Simulation summary

F/Si(100)-(2×1) with F-Si-Si-F dimers, etch step (*Si)2(*SiF)SiF + HF(g) → (*Si)(*SiF)SiF2 + *SiH (HF breaking the Si-Si back bond; doped with As; As in place of a subsurface Si, two bonds from the site), 1.18 nm² cell by transition-state theory on RPBE//r²SCAN+rVV10 (remark: r2SCAN+rVV10 missed its lab check on barriers; a state is metallic, and so sensitive to the k-mesh; for very heavy doping, and the dopant's effect is uncertain by about 0.1 eV) -> log10(r/s⁻¹) for barrier crossing per vacant site from the gas at 1 Torr and 25 °C -22.2, log10(r/s⁻¹) for barrier crossing per vacant site from the gas at 1 Torr and 250 °C -11.3, log10(r/s⁻¹) for barrier crossing per vacant site from the gas at 1 Torr and 600 °C -5.4